{"compound": "C15H21NO2", "space_group": "P-1", "method": "r²SCAN+rVV10", "mean atomic volume [Å^3/atom]": 8.0}
{"compound": "Au4Sr3", "space_group": "R-3", "method": "r²SCAN", "Fermi-level density of states [per eV per atom]": 0.41}
{"compound": "Ta2CaN4", "space_group": "Cmcm", "method": "r²SCAN shifted to the HSE06 gap", "long-wavelength index of refraction": 3.08, "electronic contribution to the dielectric constant": 9.46, "refractive index at a wavelength of 589 nm": 3.46, "birefringence Δn at long wavelengths": 0.388, "birefringence at 589 nm": 0.783, "photon energy at which the direct absorption coefficient reaches 1 μm⁻¹ [eV]": 1.68}
{"compound": "tetragonal spinel FeMn2O4", "method": "r²SCAN+U", "average Mn Bader charge [e]": 1.80, "average Fe Bader charge [e]": 1.48, "average O Bader charge [e]": -1.27}
{"compound": "ZrScN2", "space_group": "R-3m", "method": "r²SCAN", "remark": "metallic, and in good metals electrons carry most of the heat", "κe (Wiedemann–Franz, 300 K) [W m-1 K-1]": 54, "B/G ratio": 1.36, "longitudinal sound velocity vL [km s⁻¹]": 8.97, "transverse elastic wave velocity vt [km s⁻¹]": 5.47, "average acoustic velocity [km s⁻¹]": 6.04, "θ_Debye [K]": 792, "amorphous limit of the lattice thermal conductivity [W m-1 K-1]": 2.1}
{"compound": "NpZn2TlBr8", "space_group": "R-3", "method": "r²SCAN+rVV10 shifted to the HSE06 gap", "photon energy at which the direct absorption coefficient reaches 1 μm⁻¹ [eV]": 4.06, "computed absorption onset energy minus bandgap [eV]": 0.26, "photon energy at which the direct absorption coefficient reaches 10 μm⁻¹ [eV]": 4.79, "absorption coefficient at 589 nm from direct transitions [per μm]": 0.00, "limiting efficiency of a 0.5-micrometre-thick solar cell based on the direct absorption spectrum [%]": 0.0}
{"compound": "C18H18INOS", "space_group": "P-1", "method": "r²SCAN+rVV10", "enthalpy of formation [eV per atom]": -0.07}
{"compound": "PtNaPS4", "space_group": "I4/mcm", "method": "r²SCAN", "mh (∥ ab) [m_e]": 2.1, "c-axis hole effective mass [m_e]": 1.0}
{"compound": "YbRhGe", "space_group": "Pnma", "method": "r²SCAN", "perceptual lightness L*": 73, "CIE 1976 a* coordinate": 4, "CIELAB b*": 2, "chroma (C*ab)": 5}
{"compound": "KTl2InF6", "space_group": "P21/c", "method": "r²SCAN", "convex hull distance ΔE_hull [meV/atom]": 0.0, "cohesive energy (E_coh) [eV per atom]": 3.81, "D_calc [g/cm³]": 6.00, "DFT+SOC formation energy [eV per atom]": -2.500}
{"compound": "MgMnIr2", "space_group": "P4/mmm", "method": "r²SCAN", "remark": "metallic, and in good metals electrons carry most of the heat", "B/G ratio": 1.79, "longitudinal sound velocity vL [km s⁻¹]": 4.94, "transverse elastic wave velocity vt [km s⁻¹]": 2.80, "average acoustic velocity [km s⁻¹]": 3.11, "θ_Debye [K]": 383, "amorphous limit of the lattice thermal conductivity [W m-1 K-1]": 1.0}
{"compound": "Pa9LiO20", "space_group": "P-1", "method": "r²SCAN", "mean atomic volume [Å^3/atom]": 13.4}
{"compound": "PtTa2S6", "space_group": "C2/m", "method": "r²SCAN+rVV10", "average Pt Bader charge [e]": 0.19, "average Ta Bader charge [e]": 2.11, "average S Bader charge [e]": -0.73}
{"compound": "RhNb3P6O24", "space_group": "R3", "method": "r²SCAN", "B/G ratio": 1.41, "longitudinal sound velocity vL [km s⁻¹]": 5.97, "transverse elastic wave velocity vt [km s⁻¹]": 3.61, "average acoustic velocity [km s⁻¹]": 3.99, "θ_Debye [K]": 494, "amorphous limit of the lattice thermal conductivity [W m-1 K-1]": 1.3}
{"compound": "C6H14F4N2O2Zr", "space_group": "P-1", "method": "r²SCAN", "r2SCAN gap without SOC [eV]": 5.04}
{"compound": "Pd21Mn11", "space_group": "P4/mmm", "method": "r²SCAN", "mean atomic volume [Å^3/atom]": 14.8}
{"compound": "PaScCs2Te4", "space_group": "P2/m", "method": "HSE", "computed E_gap [eV]": 0.00}
{"compound": "Al3TlK2F12", "space_group": "R-3m", "method": "r²SCAN", "convex hull distance ΔE_hull [meV/atom]": 34, "cohesive energy (E_coh) [eV per atom]": 4.88, "D_calc [g/cm³]": 3.80, "DFT+SOC formation energy [eV per atom]": -3.478}
{"compound": "Mg3FeSi2O8", "space_group": "P21/c", "method": "r²SCAN+U", "mean atomic volume [Å^3/atom]": 10.5}
{"compound": "Ti2LaNaO6", "space_group": "R3", "method": "r²SCAN with spin–orbit coupling", "spin-splitting energy ΔE (VB) [meV]": 0.00, "conduction band spin-splitting energy [meV]": 8, "conduction-band spin-splitting constant α [eV Å]": 0.20}
{"compound": "Al5Yb7Ge8", "space_group": "C2/m", "method": "r²SCAN", "enthalpy of formation [eV per atom]": -0.67}
{"compound": "PdSe2S4Br2", "space_group": "P-1", "method": "r²SCAN+rVV10", "mean atomic volume [Å^3/atom]": 25.3}
{"compound": "BiSn3Mg4Ba2", "space_group": "P-4m2", "method": "r²SCAN", "ħω_p [eV]": 4.08, "square root of the mean-square Fermi velocity [×10⁵ m/s]": 10.5, "ρλ [×10⁻¹⁶ Ω m²]": 36.5, "lowest plasma frequency ωp [eV]": 0.34, "maximum plasma frequency [eV]": 4.99, "ρλ product along the best axis [×10⁻¹⁶ Ω m²]": 24.4}
{"compound": "TaSe2", "space_group": "Fmm2", "method": "r²SCAN", "mean combined spin moment of each Ta atom and the polarization it induces [μB]": 1.24}
{"compound": "Ca3Ir4Ge4", "space_group": "I-43m", "method": "r²SCAN", "mean atomic volume [Å^3/atom]": 19.8}
{"compound": "Mo8Cr", "space_group": "I4/mmm", "method": "r²SCAN", "4d-projected electron count per Mo site in the occupied bands": 5.2, "centre of gravity of the occupied Mo 4d states with respect to the Fermi energy [eV]": -2.93, "3d-projected electron count per Cr site in the occupied bands": 5.0, "centre of gravity of the occupied Cr 3d states with respect to the Fermi energy [eV]": -2.24}
{"compound": "C12H18Dy2N2NiO20", "space_group": "P-1", "method": "r²SCAN+U+rVV10", "c-axis hole effective mass [m_e]": 3.7}
{"compound": "C16H12N2O4PbS", "space_group": "P-1", "method": "r²SCAN+rVV10 shifted to the HSE06 gap", "long-wavelength index of refraction": 1.91, "electronic contribution to the dielectric constant": 3.67, "refractive index at a wavelength of 589 nm": 1.99, "birefringence Δn at long wavelengths": 0.413, "birefringence at 589 nm": 0.489, "Abbe value": 16}
{"compound": "Al2ZrGe", "space_group": "I4/mmm", "method": "r²SCAN", "4d-projected electron count per Zr site in the occupied bands": 3.5, "centre of gravity of the occupied Zr 4d states with respect to the Fermi energy [eV]": -2.73, "3p-projected electron count per Al site in the occupied bands": 2.1, "centre of gravity of the occupied Al 3p states with respect to the Fermi energy [eV]": -3.95, "4s-projected electron count per Ge site in the occupied bands": 1.4, "centre of gravity of the occupied Ge 4s states with respect to the Fermi energy [eV]": -8.99}
{"compound": "SnInCsI4", "space_group": "I4mm", "method": "r²SCAN+rVV10 shifted to the HSE06 gap", "long-wavelength index of refraction": 2.53, "electronic contribution to the dielectric constant": 6.40, "refractive index at a wavelength of 589 nm": 2.64, "birefringence Δn at long wavelengths": 0.295, "birefringence at 589 nm": 0.099, "photon energy at which the direct absorption coefficient reaches 1 μm⁻¹ [eV]": 1.23}
{"compound": "CdIrF6", "space_group": "R-3", "method": "r²SCAN", "opposite-spin valence band edge below the VBM [eV]": 0.29, "spin splitting between the conduction band edges [eV]": 2.18}
{"compound": "In6Zn7", "space_group": "R-3m", "method": "r²SCAN", "ε1 at 633 nm": -34, "absorptive part ε2 of the complex permittivity for 633 nm light": 29}